DFT results

At the r2SCAN level, a Ga atom (bonded to 4 O; 3.33 Å from the defect) at interstitial H (charge +1; as a hydroxyl; nearest metals Ga at 2.3 Å, Zn at 2.4 Å, Zn at 2.7 Å, Zn at 2.7 Å and Ga at 3.2 Å) in a-In–Ga–Zn–O with cation ratio In:Ga:Zn = 1:3:2 (remark: such values missed their lab check; a learned potential made the glass; the sign means little, as η is near 1) shows a ⁷¹Ga C_Q of -16.4 MHz and an electric field gradient asymmetry parameter of 0.93.
At the r2SCAN level, a carbon–magnesium defect pair (C_Si–Mg_Si) in β-Si3N4 (P63/m) (charge -2, C1 symmetry, local vibrational mode: the highest of 3 found about its light atoms, mainly a stretch of N-C) (remark: further local modes may be missing) shows a harm. freq. of 1424 cm^-1, a harmonic LVM frequency (defect carbon as ¹³C instead of ¹²C) of 1392 cm^-1 and a harmonic frequency ω with nitrogen-15 substituted for one nitrogen-14 atom at a distance of 1.32 Å from the defect's carbon of 1408 cm^-1.
According to LDA, wurtzite AlN alloyed with Y at 33.3% of the cation sites ((0001) film, -1% biaxial strain, one Al32Y16N48 SQS) (remark: the same calculation in r2SCAN+rVV10 missed its lab check) has an electromechanical coupling coefficient k_t² of 13.6 %.
According to ωB97M-V//ωB97X-D3(BJ), the gas-phase dissociation InMe(NiPr2)⁺ → InMe⁺ + NiPr2 (remark: not checked against measurements) has a fragmentation energy at 0 K of 2.93 eV.
At the ωB97X-D3(BJ) level, the TS for the abstraction SiHCl3 + CH3 → SiCl3 + CH4 in the gas phase (doublet PES) shows a length of the breaking Si–H bond of 1.58 Å, a Mayer bond index of the breaking Si···H bond of 0.73, a bond-forming C···H distance of 1.58 Å and a MBO of the forming C–H bond of 0.28.
At the r2SCAN level, the chlorine interstitial (Cl_i) in rutile GeO2 (most stable configuration on the diffusion path) (remark: a rival form or path lies close; not checked against measurements) shows a relaxation volume at charge +1, Fermi level at the top of the valence band of 22.7 Å^3 and a defect relaxation volume in charge state +1 at EF = E_CBM of 31.0 Å^3.
According to r2SCAN+rVV10, the removal of one surface atom as H2O(g) on hydroxylated α-quartz SiO2(0001) with 9.7 geminal silanols per nm², after adsorption of 1.4 HF per nm² (simulation cell with a 1.44 nm² cross-section parallel to the surface) (remark: not checked against measurements; an upper bound) has a removal energy at the easiest site found, with any ligands taken from the surface of 0.70 eV.
According to r2SCAN+rVV10//rev-vdW-DF2, the dissociation of adsorbed Al(CH3)F2 into adsorbed AlF2 and CH3 on the Al-terminated Al3Ti(110) surface (remark: this method puts whole depositions too far uphill) has a reaction energy with each species adsorbed separately of 0.68 eV.
According to transition-state theory on optB88-vdW//r2SCAN+rVV10, HfCl4 adsorbed on a full inhibitor layer of (dimethylamino)trimethylsilane (bound by SiMe3(NMe2) + H* → SiC3H9* + C2H7N; 3.4 per nm²), less one molecule per cell, on amorphous InGaZnO4 with 6.9 OH per nm² (1.16 nm² cell) (remark: not checked against measurements; it binds more strongly between the inhibitors; one patch of a glass that a learned potential made; the slab has a lower form; with estimated vibrations) has an Arrhenius activation energy of molecular desorption at 250 °C of 0.54 eV, a log10 of the rate coefficient for molecular desorption in s⁻¹ at 150 °C of 10.0, a log10 of the rate coefficient for molecular desorption in s⁻¹ at 250 °C of 11.3 and a log10 of the rate coefficient for molecular desorption in s⁻¹ at 350 °C of 12.1.
At the RPBE//rev-vdW-DF2 level, the Al(C2H5)F adsorbate on the Al/Rh-terminated RhAl(110) facet (remark: the same calculation in rev-vdW-DF2 missed its lab check) shows a formation energy taking Al(s), CH4(g), HF(g) and H2(g) as the reference states of -0.88 eV.
According to PBEsol (partly with r2SCAN force constants) + T-matrix and Boltzmann transport, substitutional germanium on the magnesium site (Ge_Mg) in MgO (1 × 10²⁰ neutral defects per cubic centimeter) (remark: the same calculation in r2SCAN missed its lab check) has a mean phonon-defect scattering rate τ⁻¹ at 2 THz from the force-constant perturbation VK alone of 0.14 ns⁻¹, a mean phonon-defect scattering rate τ⁻¹ at 3 THz from the force-constant perturbation VK alone of 0.75 ns⁻¹, a mean phonon-defect scattering rate τ⁻¹ at 4 THz from the force-constant perturbation VK alone of 2.7 ns⁻¹, a mean phonon-defect scattering rate τ⁻¹ at 6 THz from the force-constant perturbation VK alone of 30 ns⁻¹, a mean phonon-defect scattering rate τ⁻¹ at 8 THz from the force-constant perturbation VK alone of 100 ns⁻¹ and a mean phonon-defect scattering rate τ⁻¹ at 12 THz from the force-constant perturbation VK alone of 120 ns⁻¹.
At the PBE0-D3(BJ)//ωB97X-D3(BJ) level, gaseous Pt(MeCp)Me (name: methyl(methylcyclopentadienyl)platinum) (remark: not checked against measurements; lacks the spin-orbit correction) shows a vertical detachment energy (VDE) of the structurally rearranged anion of 2.18 eV.
According to r2SCAN+rVV10, wurtzite AlN alloyed with Ga at 83.3% of the cation sites (stress-free, Ga40Al8N48 SQS supercell, one configuration) has a unit-cell dimension a of 3.164 Å and a c of 5.145 Å.
At the RPBE ΔSCF on r2SCAN+rVV10 geometries level, a C atom (bonded to O and Mo, and to 3 W of the surface; one of 3 alike) of intact adsorbed Mo(CO)6 on pristine W(110) (areal coverage of 0.88 per square nanometer) (remark: its lab check passed, but had no case like this; at best metastable, as a reacted form is lower) shows an EB(C 1s) (EF = 0, calibrated to one experimental line) of 284.58 eV.
At the r2SCAN + Landauer transport level, the Σ3 (22-1)/(001)[1-10] asymmetric tilt grain boundary in rock-salt TaC (remark: this method missed its lab check on pure metals' clean boundaries; may not be converged) shows an areal resistance of 1.90 fΩ m², a ⟨R⟩ for electrons impinging from the (22-1) grain of 69.0 %, a ⟨R⟩ for electrons impinging from the (001) grain of 63.1 % and a ballistic Landauer conductance per unit area of 0.3480 ×10¹⁵ S/m².
According to LDA, P21/c ZrO2 co-doped with 3.12% Y on the cation sublattice and 1.56% F on the anion sublattice (stress-free, Zr31YO63F SQS supercell, one configuration) (remark: not checked against measurements) has a pseudocubic lattice parameter, shortest axis of 5.098 Å, an intermediate pseudocubic lattice parameter of 5.185 Å and a max(apc, bpc, cpc) of 5.251 Å.
At the rev-vdW-DF2 level, adsorbed MoOCl4 on tetragonal MoSi2(112) (Si termination, 7.3 H/nm² preadsorbed) (1.24 nm² of surface per periodic cell) (remark: the layer rearranges into a higher form than its reference, and a lower one may exist) shows a q_Bader(ads) of -1.60 e, a change in surface work function after adsorption of 0.97 eV and a highest unscaled harmonic adsorbate frequency ω_max of 678 cm^-1.
At the r2SCAN level, Co at the coincidence interface of Rh(111) with Ta-terminated WC-type TaN(0001) (substituting for Rh 1.3 Å from the interface plane, one solute atom per 1.00 nm², matched at 16:13 surface cells, rotated by 13.9°, TaN strained by 1.5% and 1.5%) (remark: not checked against measurements; an idealized interface, with no sites tried inside the TaN) shows a dopant or impurity segregation energy, bulk Rh substitutional site as zero (negative if trapped) of 0.06 eV.
According to PBE0-D3(BJ)//ωB97X-D3(BJ), the gas-phase ion-pair formation e⁻ + RhCp(thf) → RhCp⁻ + THF⁺ + e⁻ (thf: tetrahydrofuran) (remark: not checked against measurements) has a thermochemical threshold at 0 K of 9.15 eV.
According to PBEsol, HfRhSi (Pnma) (r2SCAN-relaxed structure, b < a < c) has a Sharvin conductance per unit area through the (111) plane of 0.461 ×10¹⁵ S/m².
According to ωB97M-V/SMD//B3LYP-D4, Zr-O bond scission in Zr(OH)3-OSi(OH)3 (Zr silicate cluster model) by aqueous HF in the presence of H3O⁺ (route starting with metal binding of the new group, in 1 M pre-associated etchant with 3 extra explicit solvent waters) (remark: this method missed its lab check; includes the metal's uptake of water; the metal may hold too few waters; forms with a further bridge, which can be much lower, were left out) has an electronic energy of the product complex relative to the isolated reactants of -175.6 kJ mol⁻¹.
According to r2SCAN+rVV10, the removal of one surface atom as H2O(g) on otherwise bare amorphous Al2O3 slab carrying 9.9 adsorbed HF per nm² (simulation cell with a 1.11 nm² cross-section parallel to the surface) (remark: not checked against measurements; a rebuilt layer, which a real surface needn't reach; an upper bound; one patch of a glass that a learned potential made; the slab may be too thin) has a removal energy at the easiest site found, with any ligands taken from the surface of 1.02 eV.
According to DD-r2SCAN, a tellurium–fluorine defect pair (Te_Si–F_i) in Si (minimum-energy configuration at every charge state) has a relaxation volume at charge +1, Fermi level at the top of the valence band of 21.9 Å^3, a defect relaxation volume in charge state +1 at EF = E_CBM of 19.2 Å^3, a dΔE_f/dε for (001) in-plane biaxial strain (positive in tension), q = +1, εF = 0 at the VBM of -171 meV/%, a lowest slope of formation energy vs. tensile strain among defect orientations, uniaxial stress along [110], charge +1, Fermi level at the valence band maximum of -84 meV/% and a strain coefficient of the formation energy (tension positive) for uniaxial loading along [110] with free lateral relaxation, most positive over orientations, charge +1, Fermi level at EV of -77 meV/%.
According to r2SCAN-D4//ωB97X-D3(BJ), gaseous HC3N (name: cyanoacetylene) has an adiabatic ionization energy of 11.17 eV.
At the PBE0-D3(BJ)//ωB97X-D3(BJ) level, dissociative electron ionisation of an isolated RhBr molecule (products: Rh, Br⁺, 2 e⁻) (remark: not checked against measurements; includes a large, rough spin-orbit shift; a ground state's spin is unsure; an atom's spin-orbit lowering may be too small) shows a thermochemical threshold at 0 K of 14.84 eV.
At the HISS level, Mn on Hf's site in monoclinic HfO2 (P21/c) (net spin 3 μB at charge 0 and 4 μB at charge -1) (remark: such values missed their lab check) shows a luminescence band width at 0 K for capture of an electron by the defect with charge 0 of 0.63 eV.
According to rev-vdW-DF2, I/NiAl(100) adlayer system with atomic I on the Al termination (1.0 nm² of surface per periodic cell) has a work function of the adsorbate-covered surface at 1.0 per nm² of 4.25 eV, an adsorbate Bader charge, averaged over the adlayer, at 1.0 adsorbates/nm² of -0.73 e, a work function of the adsorbate-covered surface at 2.0 per nm² of 4.26 eV, an adsorbate Bader charge, averaged over the adlayer, at 2.0 adsorbates/nm² of -0.73 e, a work function of the adsorbate-covered surface at 3.0 per nm² of 4.31 eV and an adsorbate Bader charge, averaged over the adlayer, at 3.0 adsorbates/nm² of -0.72 e.
According to r2SCAN+rVV10, layered hexagonal AlN alloyed with Zn and Zr (8.33% and 8.33% of the cation sublattice, respectively), flat layers imposed (stress-free, Al40Zn4Zr4N48 SQS supercell, one configuration) has a cell volume per cation of 20.57 Å^3 and a c/a ratio of 1.279.
At the ωB97X-D3(BJ) level, a ligand-exchange intermediate for NbI5(g) + AlH(CH3)2(g) → NbHI4(g) + Al(CH3)2I(g) (singlet, with both the reactant and the product bonds) shows an Al–I distance (bond formed in the reaction) of 2.60 Å and a MBO of the Al–I bond that forms in the reaction of 0.62.
According to binary-encounter-Bethe (BEB) theory on Hartree-Fock orbitals with an ωB97M-V threshold, gaseous ZrCl2Br (name: bromodichlorozirconium) (remark: not checked against measurements; Hartree-Fock's electronic state may differ from DFT's) has a total cross section for ionization by electron impact at 70 eV of 13.9 Å², a total cross section for ionization by electron impact at 100 eV of 13.3 Å², a total cross section for ionization by electron impact at 200 eV of 10.2 Å², a total cross section for ionization by electron impact at 500 eV of 5.86 Å² and a total cross section for ionization by electron impact at 1000 eV of 3.52 Å².
At the scalar-relativistic CCSD(T) level, an isolated pair of neutral Ne and Sb atoms (lowest electronic state found, relative to the separate atoms) (remark: not checked against measurements) shows an interatomic potential at 1.8 Å of 4.131 eV, an interatomic potential at 2 Å of 2.584 eV, an interatomic potential at 2.2 Å of 1.459 eV, an interatomic potential at 2.4 Å of 0.813 eV, an interatomic potential at 2.6 Å of 0.444 eV and an interatomic potential at 2.8 Å of 0.237 eV.
According to PBE0-D3(BJ)/SMD//B3LYP-D4, the aqueous oxidation of the Si-Si bond of Si(SiH3)(PH2)(OH)-SiH3 (a cluster model of silicon with phosphorus) by H2O2 (stepwise oxidative pathway, 1 M etchant, 3 added explicit waters) (remark: this method missed its lab check) has a Gibbs energy of activation at 25 °C taken as the largest increase from the reactants or any preceding minimum of 110.5 kJ mol⁻¹ and a log₁₀(k_TST/s⁻¹) per bond (25 °C, [etchant] = 1 M) of -6.6.